Computed values

HgAu2Se2 in C2/m, (201) surface
functional: r²SCAN+rVV10
remark: the crystal distorts in a learned potential
semilocal electron affinity: 4.16 eV
semilocal ionisation energy: 5.54 eV

Li6MgCl8 Suzuki phase, (100) surface
functional: r²SCAN+rVV10
semilocal electron affinity: 0.56 eV
semilocal ionisation energy: 7.52 eV

Pb6SiO8 in F-43m, (110) surface
functional: r²SCAN+rVV10
remark: the crystal distorts in a learned potential
semilocal electron affinity: 2.70 eV
semilocal ionisation energy: 5.16 eV

PbHg2I6 in C2/c, (100) surface
functional: r²SCAN+rVV10
semilocal electron affinity: 4.34 eV
semilocal ionisation energy: 6.34 eV

BiMg2O2(AsO4) in Cmcm, (130) surface
functional: r²SCAN+rVV10
remark: about 0.6 eV more on a face of like energy
semilocal electron affinity: 2.97 eV
semilocal ionisation energy: 7.03 eV

Ba3Y2O6 in I4/mmm, (001) surface
functional: r²SCAN+rVV10
remark: edges about 0.4 eV higher on a face of like energy
semilocal electron affinity: 1.48 eV
semilocal ionisation energy: 4.43 eV

wolframite-type MgWO4 in P2/c, (010) surface
functional: r²SCAN+U
semilocal electron affinity: 3.32 eV
semilocal ionisation energy: 7.27 eV

BaIn2Te2S2 in Cccm, (011) surface
functional: r²SCAN+rVV10
semilocal electron affinity: 3.93 eV
semilocal ionisation energy: 5.93 eV

ordered Ga0.25Al0.75N in Pm, (001) surface
functional: r²SCAN
semilocal electron affinity: 2.05 eV
semilocal ionisation energy: 6.21 eV

Bi3InTa4O16 in P1, (001) surface
functional: r²SCAN+rVV10
remark: from the mean of two faces 0.4 eV apart
semilocal electron affinity: 2.67 eV
semilocal ionisation energy: 6.03 eV

Sc2TeO6 in P321, (03-32) surface
functional: r²SCAN
remark: about 0.4 eV more on a face of like energy
semilocal electron affinity: 3.75 eV
semilocal ionisation energy: 7.55 eV

K2PdF4 in C2/m, (001) surface
functional: r²SCAN+rVV10
remark: about 0.9 eV more on a face of like energy
semilocal electron affinity: 2.75 eV
semilocal ionisation energy: 5.26 eV

CsGdHgTe3 in Cmcm, (010) surface
functional: r²SCAN+rVV10
semilocal electron affinity: 1.63 eV
semilocal ionisation energy: 2.97 eV

Ca5Si2N6 in C2/c, (11-1) surface
functional: r²SCAN+rVV10
remark: about 0.5 eV more on a face of like energy
semilocal electron affinity: -0.01 eV
semilocal ionisation energy: 2.65 eV

B1 MgS, (100) surface
functional: r²SCAN+rVV10
semilocal electron affinity: 2.19 eV
semilocal ionisation energy: 5.65 eV

ZnSiO3 in Cmme, (100) surface
functional: r²SCAN
semilocal electron affinity: 2.83 eV
semilocal ionisation energy: 6.86 eV